We ran r2SCAN meta-GGA on K5BiO5 (C2/c) and found that its main component Vzz of the EFG tensor at Bi is -7.74 ×10²¹ V/m², its asymmetry parameter of the electric field gradient at Bi is 0.65, its absolute value of the nuclear quadrupole coupling constant of bismuth is 79.0 MHz and its highest pure quadrupole resonance frequency of bismuth is 12.7 MHz.
We ran r2SCAN+rVV10 shifted to the HSE06 gap on Ge2Sb2Se5 (P-3m1) and found that its refractive index in the long-wavelength limit is 5.41, its high-frequency dielectric constant is 29.3, its refractive index at 589 nm is 5.65, its Δn(λ → ∞) is 0.321, its refractive-index anisotropy at 589 nm is 1.747 and its direct absorption edge (α = 1 μm⁻¹) is 0.82 eV.
We ran r2SCAN meta-GGA on Mn3Ni12In (P4/mmm) and found that its E_form is -0.16 eV/atom.
When β-glycine (C2H5O2N) (P21) is calculated with r2SCAN+rVV10 shifted to the HSE06 gap, the direct absorption edge (α = 1 μm⁻¹) is 7.13 eV, the calculated absorption onset energy minus bandgap is 0.13 eV, the direct absorption edge (α = 10 μm⁻¹) is 7.67 eV, the optical absorption coefficient for vertical transitions at a wavelength of 589 nm is 0.00 per μm and the ideal PCE at 0.5 μm absorber thickness (direct transitions only) is 0.0 %.